First-principles data

H3O⁺-promoted hydrolysis of the Si–N bond of the Si3N4 model cluster Si(NH2)3-NHSiH3 in water, with 3 extra explicit water molecules and 1 M etchant, via an associative route other than the lowest route identified by DLPNO-CCSD(T)/CBS//B3LYP-D4 plus ωB97M-V/SMD solvation (remark: this method missed its lab check; ωB97M-V's Si-N barriers are far below those from measured etch rates) -> ΔG‡(25 °C, largest rise from reactants or any earlier minimum) 82.0 kJ mol⁻¹
the aqueous cleavage of the Si-Br bond of Si(SiH3)3-Br (a cluster model of silicon after a halogen's etch) by OH⁻, 3 further explicit waters, etchant at 1 mol/L, direct path with no adduct by DLPNO-CCSD(T)/CBS//B3LYP-D4 plus ωB97M-V/SMD solvation (remark: this method missed its lab check; rough, as its top isn't a saddle) -> ΔG‡(25 °C, largest rise from reactants or any earlier minimum) 47.8 kJ mol⁻¹, log10 of the reaction rate per bond in 1/s from the Eyring equation at 25 °C with 1 M etchant 4.4
aqueous cleavage of the Si-F bond of Si(SiH3)3-F (a cluster model of silicon after a halogen's etch) by water (helped by NH4⁺), with 3 extra explicit water molecules and 1 M etchant, via an associative route other than the lowest route identified by ωB97M-V/C-PCM//B3LYP-D4 (remark: this method missed its lab check) -> ΔG‡(25 °C, largest rise from reactants or any earlier minimum) 100.9 kJ mol⁻¹
aqueous cleavage of the Si-Si bond of Si(OH)3-SiH2BH3⁻ (a cluster model of boron-doped silicon) by HF, microsolvated by 3 extra waters, 1 mol/L etchant, associative route by DLPNO-CCSD(T)/CBS//B3LYP-D4 plus ωB97M-V/SMD solvation (remark: this method missed its lab check) -> ΔG‡(25 °C, largest rise from reactants or any earlier minimum) 180.0 kJ mol⁻¹, log10 of the reaction rate per bond in 1/s from the Eyring equation at 25 °C with 1 M etchant -18.7
the aqueous cleavage of the Si-N bond of Si(CH2SiH3)(OH)2-NHSiH3 (a cluster model of SiCN) by HF, 3 further explicit waters, etchant at 1 mol/L, associative path by LC-ωPBE-D3(BJ)/SMD//B3LYP-D4 (remark: this method missed its lab check; ωB97M-V's Si-N barriers are far below those from measured etch rates) -> ΔG‡(25 °C, largest rise from reactants or any earlier minimum) 53.3 kJ mol⁻¹, log10 of the reaction rate per bond in 1/s from the Eyring equation at 25 °C with 1 M etchant 3.5
the aqueous cleavage of the Si-O bond of SiF2-O in the ring SiF2O(SiH2O) (a cluster model of strained SiO2) by HF2⁻, 3 further explicit waters, etchant at 1 mol/L, an alternative to the lowest path found, associative path by LC-ωPBE-D3(BJ)/SMD//B3LYP-D4 (remark: this method missed its lab check; rough, as a constrained structure stands in for a saddle) -> ΔG‡(25 °C, largest rise from reactants or any earlier minimum) 35.2 kJ mol⁻¹
the aqueous cleavage of the Si-N bond of Si(NHSiH3)(NH2)2-NH2 (a cluster model of silicon nitride) by F⁻, 3 further explicit waters, etchant at 1 mol/L, associative path by LC-ωPBE-D3(BJ)/SMD//B3LYP-D4 (remark: this method missed its lab check; ωB97M-V's Si-N barriers are far below those from measured etch rates) -> ΔG‡(25 °C, largest rise from reactants or any earlier minimum) 75.7 kJ mol⁻¹, log10 of the reaction rate per bond in 1/s from the Eyring equation at 25 °C with 1 M etchant -0.5
the aqueous oxidation of the Ge-H bond of Ge(SiH3)F2-H (a cluster model of SiGe) by peracetic acid, 3 further explicit waters, etchant at 1 mol/L, multistep oxidation by ωB97M-V/SMD//B3LYP-D4 (remark: this method missed its lab check; probably too high, as this functional overestimates saddles with a long O-O bond; ωB97M-V's barriers for Ge and SiGe are far above those from measured etch rates) -> ΔG‡(25 °C, largest rise from reactants or any earlier minimum) 131.5 kJ mol⁻¹, log10 of the reaction rate per bond in 1/s from the Eyring equation at 25 °C with 1 M etchant -10.2, log_10 of the per-bond second-order Eyring rate constant (M⁻¹ s⁻¹) at 25 °C in the dilute limit -10.2
ethylenediamine-assisted reaction GeH2(SiH3)-SiH3 + H2O (aq, Ge-Si cleavage, SiGe cluster model), extra explicit H2O: 3, etchant: 1 mol/L, pathway: direct, no adduct by ωB97M-V/SMD//B3LYP-D4 (remark: this method missed its lab check; rough, as its top isn't a saddle; ωB97M-V's barriers for Ge and SiGe are far above those from measured etch rates) -> ΔG‡(25 °C, largest rise from reactants or any earlier minimum) 141.5 kJ mol⁻¹, log10 of the reaction rate per bond in 1/s from the Eyring equation at 25 °C with 1 M etchant -12.0, log_10 of the per-bond second-order Eyring rate constant (M⁻¹ s⁻¹) at 25 °C in the dilute limit -12.0
aqueous cleavage of the B-O bond of B(OH)2-OPO(OH)2 (a cluster model of borophosphosilicate glass) by water, associative mechanism, in pure water, 3 extra water molecules treated explicitly by r2SCAN-D4/SMD//B3LYP-D4 (remark: this method missed its lab check) -> ΔG‡(25 °C, largest rise from reactants or any earlier minimum) 27.9 kJ mol⁻¹, per-bond log10 TST rate (rate in s⁻¹) in water alone at T = 25 °C 7.9
neutral Si–N hydrolysis of Si(OH)3-NHSiH3 (Si3N4 cluster model) in water, associative mechanism in pure water, 3 extra explicit H2O, alternative to the lowest-energy path found by LC-ωPBE-D3(BJ)/SMD//B3LYP-D4 (remark: this method missed its lab check; ωB97M-V's Si-N barriers are far below those from measured etch rates) -> ΔG‡(25 °C, largest rise from reactants or any earlier minimum) 89.6 kJ mol⁻¹
aqueous cleavage of the Si-C bond of Si(OH)3-CH2NH2 (a cluster model of a low-k film, as made or after a plasma) by HF2⁻, microsolvated by 3 extra waters, 1 mol/L etchant, associative route by LC-ωPBE-D3(BJ)/SMD//B3LYP-D4 (remark: this method missed its lab check; B3LYP-D4 and ωB97M-V disagree, so the saddle may be misplaced) -> ΔG‡(25 °C, largest rise from reactants or any earlier minimum) 120.3 kJ mol⁻¹, log10 of the reaction rate per bond in 1/s from the Eyring equation at 25 °C with 1 M etchant -8.3
aqueous cleavage of the Sn-O bond of Sn(OH)3-OZn(OH)(H2O)2 (a cluster model of an oxide of In, Ga, Zn or Sn, such as IGZO or ITO) by H2O2 (keeping its O-O bond), 1 M etchant, 3 extra explicit solvent waters, competing path to the lowest found, bond from metal to incoming group forms first by r2SCAN-D4/SMD//B3LYP-D4 (remark: this method missed its lab check; the metal has fewer neighbors than in many solids, so may react far more easily than its film; the metal may hold too few waters; ωB97M-V's barriers on metals are below measured ones; forms with a further bridge, which can be much lower, were left out) -> ΔG‡(25 °C, largest rise from reactants or any earlier minimum) 43.7 kJ mol⁻¹
reaction of the Ga2O3 model cluster Ga(OH)2(H2O)-OGa(OH)2(H2O) with HF2⁻ and NH4⁺ in water that breaks the Ga–O bond, explicit solvation by 3 extra waters, 1 molar etchant in preassociated form, bond from metal to entering group formed first by LC-ωPBE-D3(BJ)/SMD//B3LYP-D4 (remark: this method missed its lab check; the metal has fewer neighbors than in many solids, so may react far more easily than its film; the metal may hold too few waters; ωB97M-V's barriers on metals are below measured ones; forms with a further bridge, which can be much lower, were left out) -> ΔG‡(25 °C, largest rise from reactants or any earlier minimum) 26.1 kJ mol⁻¹, common logarithm of the transition-state theory (TST) rate per bond per second with 1 molar pre-associated etchant at 25 °C 8.2
hydrolytic cleavage in water, aided by HF, of the silicon–fluorine bond of fluorinated SiO2 modeled as a Si(OSiH3)2(OH)–F cluster, with 3 extra explicit water molecules and 1 M etchant, via an associative route other than the lowest route identified by LC-ωPBE-D3(BJ)/SMD//B3LYP-D4 (remark: this method missed its lab check) -> ΔG‡(25 °C, largest rise from reactants or any earlier minimum) 82.0 kJ mol⁻¹
aqueous cleavage of the Si-H bond of Si(OH)-H on an edge of a ten-atom cage cut from silicon and capped with H, as on a (100) face (a cluster model of silicon) by water, associative mechanism, in pure water, 3 extra water molecules treated explicitly by r2SCAN-D4/SMD//B3LYP-D4 (remark: this method missed its lab check) -> ΔG‡(25 °C, largest rise from reactants or any earlier minimum) 84.6 kJ mol⁻¹, per-bond log10 TST rate (rate in s⁻¹) in water alone at T = 25 °C -2.0
the aqueous cleavage of the Ge-O bond of Ge(OH)F2-OGe(OH)3 (a cluster model of GeO2) by HCl, 3 further explicit waters, etchant at 1 mol/L, its parts already together, associative path by ωB97M-V/C-PCM//B3LYP-D4 (remark: this method missed its lab check) -> ΔG‡(25 °C, largest rise from reactants or any earlier minimum) 22.7 kJ mol⁻¹, common logarithm of the transition-state theory (TST) rate per bond per second with 1 molar pre-associated etchant at 25 °C 8.8
aqueous Si-O scission with H3PO4 as the etching species (Si(OSiH3)(OH)2-OSiH3 cluster for SiO2), microsolvated by 3 extra waters, 1 mol/L etchant, associative route by ωB97M-V/C-PCM//B3LYP-D4 (remark: this method missed its lab check) -> ΔG‡(25 °C, largest rise from reactants or any earlier minimum) 69.9 kJ mol⁻¹, log10 of the reaction rate per bond in 1/s from the Eyring equation at 25 °C with 1 M etchant 0.5
aqueous cleavage of the Si-C bond of Si(OH)3-C≡CH (a cluster model of a low-k film, as made or after a plasma) by OH⁻, microsolvated by 3 extra waters, 1 mol/L etchant, associative route by LC-ωPBE-D3(BJ)/SMD//B3LYP-D4 (remark: this method missed its lab check) -> ΔG‡(25 °C, largest rise from reactants or any earlier minimum) 57.9 kJ mol⁻¹, log10 of the reaction rate per bond in 1/s from the Eyring equation at 25 °C with 1 M etchant 2.7
aqueous cleavage of the Si-O bond of SiF3-OSO2OH (a cluster model of SiO2 in sulfuric acid) by acid hydrolysis with H3O⁺, microsolvated by 3 extra waters, 1 mol/L etchant, associative route by LC-ωPBE-D3(BJ)/SMD//B3LYP-D4 (remark: this method missed its lab check; a lower path may exist; probably too high, as the hydronium must stay beside the bond) -> ΔG‡(25 °C, largest rise from reactants or any earlier minimum) 22.5 kJ mol⁻¹, log10 of the reaction rate per bond in 1/s from the Eyring equation at 25 °C with 1 M etchant 8.8
aqueous cleavage of the Ge-Ge bond of GeH2(GeH3)-GeH3 (a cluster model of germanium) by HF with H3O⁺, 3 further explicit waters, etchant at 1 mol/L, its parts already together, an alternative to the lowest path found, dissociative path by ωB97M-V/C-PCM//B3LYP-D4 (remark: this method missed its lab check; rough, as a constrained structure stands in for a saddle; ωB97M-V's barriers for Ge and SiGe are far above those from measured etch rates) -> ΔG‡(25 °C, largest rise from reactants or any earlier minimum) 201.4 kJ mol⁻¹
the aqueous cleavage of the Sn-O bond of Sn(OH)3-OSn(OH)3 (a cluster model of SnO2) by F⁻, 1 further explicit water, etchant at 1 mol/L, a path on which the metal first binds the new group by PBE0-D3(BJ)/SMD//B3LYP-D4 (remark: this method missed its lab check; the metal has fewer neighbors than in many solids, so may react far more easily than its film; the metal may hold too few waters; with so few waters the separated reactants lie too high, so the etchant seems too reactive; ωB97M-V's barriers on metals are below measured ones; forms with a further bridge, which can be much lower, were left out) -> ΔG‡(25 °C, largest rise from reactants or any earlier minimum) 61.3 kJ mol⁻¹, log10 of the reaction rate per bond in 1/s from the Eyring equation at 25 °C with 1 M etchant 2.0
Si–O bond cleavage in the silicon oxynitride cluster model Si(NH2)3-OSiH3 by HF2⁻ in aqueous solution, with 3 extra explicit water molecules and 1 M etchant, via an associative route other than the lowest route identified by LC-ωPBE-D3(BJ)/SMD//B3LYP-D4 (remark: this method missed its lab check) -> ΔG‡(25 °C, largest rise from reactants or any earlier minimum) 90.0 kJ mol⁻¹
splitting of the silicon model compound Si(SiH3)F2-SiH3 at the Si-Si bond by the HF2⁻ anion in water, with 3 extra explicit water molecules and 1 M etchant, via an associative route other than the lowest route identified by ωB97M-V/C-PCM//B3LYP-D4 (remark: this method missed its lab check; the vibrations don't confirm a saddle) -> ΔG‡(25 °C, largest rise from reactants or any earlier minimum) 65.4 kJ mol⁻¹